Computed values

With DFT-LDA, we obtain for monoclinic V2Se5 (P21/m, No. 11) a net magnetic moment μ of 0.17 μB per atom.

With BEEF-vdW, we obtain for cubic FeAu7 (Fm-3m, No. 225) (remark: not the ground state) a net magnetic moment μ of 0.39 μB per atom.